Computed values

rubidium yttrium gold telluride (RbY2AuTe4) [Cmcm]; DFT (r2SCAN); ΔHf: -1.33 eV/atom
BrH2Li2N [Cmm2]; HSE06+D3; theoretical VBM–CBM gap: 5.41 eV